Formula	Case	Theory	Remark	Most stable defect charge state with the Fermi energy at the valence-band maximum of GaN [e]	Favored charge state under n-type-limit conditions, EF = EC of GaN [e]
an N vacancy with added O near the interface of Si3N4 on the polar faces of GaN	1.4 Å into the amorphous Si3N4 from interface 2, the N face, (000-1), of GaN against Si3N4	HSE06	one site in one model; shallow levels aren't counted	1	-1